First-principles data

Within r2SCAN meta-GGA, strontium gold germanide (SrAu$_{2}$Ge$_{2}$) (I4/mmm) is found to have a formation energy from the elements of -0.51 eV/atom.
La$_{2}$SbH$_{3}$ (P$\bar{3}$m1) was studied in r2SCAN meta-GGA, where its formation energy from the elements equals -0.94 eV/atom.
bismuth mercury telluride (Bi$_{2}$HgTe$_{4}$) (R$\bar{3}$m) was studied in rev-vdW-DF2, where its formation energy from the elements equals -0.15 eV/atom.
Within HSE06+D3, lithium calcium phosphide (LiCaP) (Pnma) is found to have a formation energy from the elements of -1.27 eV/atom.
Sb2SiO5 (P21/c) was studied in r2SCAN meta-GGA, where its formation energy from the elements equals -1.97 eV/atom.
Within r²SCAN+D4, MoO2Br2 (Cc) is found to have a formation energy from the elements of -1.43 eV/atom. Experiment gives MoO2Br2 (phase not stated) a formation enthalpy of -150.4 kcal/mol (298 K).
Within r²SCAN+rVV10, the Rb-Au compound RbAu$_{5}$ (P6/mmm) is found to have a formation energy from the elements of -0.18 eV/atom.
GaAl$_{2}$BC$_{3}$ (P6$_{3}$cm) was studied in r2SCAN meta-GGA, where its formation energy from the elements equals -0.03 eV/atom.